According to PBE0+SOC, Ag2 Bi2 F4 S1 Se1 in Amm2 (remark: doubtful: the cell and its end members may not have kept one structure) has an alloy formation enthalpy from the Cmcm parent compounds AgBiSF2 and AgBiSeF2 of 0.786 meV per atom.